{"formula": "CsLiGeF6", "sg": "P312", "xc": "SevenNet-l3i5 (machine-learned potential)", "elastic modulus C44 [GPa]": 12.15, "Poisson's ratio (Hill)": 0.296, "speed of sound (longitudinal, polycrystalline) [km s⁻¹]": 3.514, "transverse wave speed c_T in a polycrystalline solid [km s⁻¹]": 1.893, "Debye temperature derived from elastic moduli [K]": 242.2}
{"formula": "Zn5Ga2S8", "sg": "I-4m2", "xc": "PET-OMat-S (machine-learned potential)", "elastic modulus C44 [GPa]": 44.83, "Poisson's ratio (Hill)": 0.264, "speed of sound (longitudinal, polycrystalline) [km s⁻¹]": 5.057, "transverse wave speed c_T in a polycrystalline solid [km s⁻¹]": 2.863, "Debye temperature derived from elastic moduli [K]": 344.7}
{"formula": "ordered GaAs0.2Sb0.8", "sg": "I-4m2", "xc": "DFT (PBEsol)", "elastic modulus C44 [GPa]": 40.38, "Poisson's ratio (Hill)": 0.253, "hardness (Vickers, empirical estimate) [GPa]": 4.834, "speed of sound (longitudinal, polycrystalline) [km s⁻¹]": 4.181, "transverse wave speed c_T in a polycrystalline solid [km s⁻¹]": 2.405, "Debye temperature derived from elastic moduli [K]": 264.0}
{"formula": "CdHg6Se7", "sg": "R3m", "xc": "PET-MAD-S 1.6 (machine-learned potential)", "elastic modulus C44 [GPa]": 11.08, "Poisson's ratio (Hill)": 0.374, "speed of sound (longitudinal, polycrystalline) [km s⁻¹]": 2.915, "transverse wave speed c_T in a polycrystalline solid [km s⁻¹]": 1.308, "Debye temperature derived from elastic moduli [K]": 141.9}
{"formula": "Ca2Ir", "sg": "Fm-3m", "xc": "DFT (r2SCAN)", "elastic modulus C44 [GPa]": 13.32, "Poisson's ratio (Hill)": 0.316, "speed of sound (longitudinal, polycrystalline) [km s⁻¹]": 3.766, "transverse wave speed c_T in a polycrystalline solid [km s⁻¹]": 1.952, "Debye temperature derived from elastic moduli [K]": 217.6}
{"formula": "Y2ZnGa3", "sg": "P3m1", "xc": "PET-OMAD-S (machine-learned potential)", "elastic modulus C44 [GPa]": 66.49, "Poisson's ratio (Hill)": 0.232, "speed of sound (longitudinal, polycrystalline) [km s⁻¹]": 4.630, "transverse wave speed c_T in a polycrystalline solid [km s⁻¹]": 2.735, "Debye temperature derived from elastic moduli [K]": 335.3}
{"formula": "TlGa3Al2N6", "sg": "P3m1", "xc": "DFT (PBEsol)", "elastic modulus C44 [GPa]": 72.92, "Poisson's ratio (Hill)": 0.280, "speed of sound (longitudinal, polycrystalline) [km s⁻¹]": 6.752, "transverse wave speed c_T in a polycrystalline solid [km s⁻¹]": 3.730, "Debye temperature derived from elastic moduli [K]": 541.7}
{"formula": "Ti3Mo5", "sg": "P4mm", "xc": "PET-MAD-S 1.6 (machine-learned potential)", "elastic modulus C44 [GPa]": 29.82, "Poisson's ratio (Hill)": 0.364, "speed of sound (longitudinal, polycrystalline) [km s⁻¹]": 5.145, "transverse wave speed c_T in a polycrystalline solid [km s⁻¹]": 2.376, "Debye temperature derived from elastic moduli [K]": 315.4}
{"formula": "Ca2CdIn", "sg": "P4/mmm", "xc": "PET-OMat-S (machine-learned potential)", "elastic modulus C44 [GPa]": 31.61, "Poisson's ratio (Hill)": 0.258, "speed of sound (longitudinal, polycrystalline) [km s⁻¹]": 3.582, "transverse wave speed c_T in a polycrystalline solid [km s⁻¹]": 2.044, "Debye temperature derived from elastic moduli [K]": 220.9}
{"formula": "Pd2FeAu", "sg": "P4/mmm", "xc": "PET-OMat-S (machine-learned potential)", "elastic modulus C44 [GPa]": 66.20, "Poisson's ratio (Hill)": 0.359, "speed of sound (longitudinal, polycrystalline) [km s⁻¹]": 3.972, "transverse wave speed c_T in a polycrystalline solid [km s⁻¹]": 1.865, "Debye temperature derived from elastic moduli [K]": 252.1}
{"formula": "HfWS2Te2", "sg": "P-6m2", "xc": "DFT (LDA)", "elastic modulus C44 [GPa]": 12.97, "Poisson's ratio (Hill)": 0.269}
{"formula": "Mn3Co", "sg": "Pm-3m", "xc": "DFT (PBEsol)", "remark": "doubtful", "elastic modulus C44 [GPa]": 237.1, "Poisson's ratio (Hill)": 0.283, "speed of sound (longitudinal, polycrystalline) [km s⁻¹]": 7.555, "transverse wave speed c_T in a polycrystalline solid [km s⁻¹]": 4.157, "Debye temperature derived from elastic moduli [K]": 636.5}